Computed values

| compound | symmetry | case | functional | work function [eV] |
|---|---|---|---|---|
| (11$\bar{2}$0)-oriented AlN$_2$Nb surface | R$\bar{3}$m | 8.7 Å film | LDA | 3.78 |
| (100)-oriented SbSn surface | I$\bar{4}$m2 | 11.9 Å film | PBE | 4.38 |